{"formula": "trigonal InAlAs2 (indium aluminum arsenide)", "sg": "P3m1", "case": "+1.2% uniaxial strain along [0001]", "xc": "DFT (PBEsol)", "mean transverse strain [%]": -0.254}
{"formula": "Sr3WO6", "sg": "R-3", "xc": "PET-MAD-S 1.6+D3(BJ) (machine-learned potential)", "volume [Å³/atom]": 16}
{"formula": "rhombohedral SrAl2HfO6 (strontium aluminum hafnium oxide)", "sg": "R32", "xc": "DFT-LDA", "computed band gap [eV]": 3.8}
{"formula": "tetragonal AgAuRe2O8 (silver gold rhenium oxide)", "sg": "I-4", "xc": "DFT (PBEsol)", "mean electron mass [m_e]": 0.78}
{"formula": "orthorhombic Mn2FePd3 intermetallic", "sg": "Cmmm", "case": "+3.6% shear strain between [100] and [001]", "xc": "DFT-LDA", "mean distance to the nearest neighbour [Å]": 2.578, "shortest distance from Fe to its first shell of neighbours [Å]": 2.578}
{"formula": "ZrPtS2Te2", "sg": "Cm", "xc": "DFT (PBEsol)", "density [g/cm³]": 7.068, "mean distance to the nearest neighbour [Å]": 2.514, "lattice constant a [Å]": 12.18, "lattice constant b [Å]": 7.676, "lattice constant c [Å]": 7.513, "β of the conventional cell [°]": 125.9}
{"formula": "Gd2Ge2O7", "sg": "Fd-3m", "xc": "PBE+U", "largest spin moment on one atom [μB]": 6.840}
{"formula": "TiSnS4 (titanium tin sulfide)", "case": "2D sheet, on the lattice of ZrSnS4", "xc": "DFT (PBE)", "lowest optical phonon at the zone centre (negative if imaginary) [cm⁻¹]": -137.2}